When orthorhombic RaSb₂O₆ (Cmcm) is calculated with r2SCAN meta-GGA, the formation energy per atom is -1.99 eV per atom. We ran r2SCAN meta-GGA on cubic Tc₂MoHf (Fm3̄m) and found that its formation energy per atom is -0.34 eV per atom.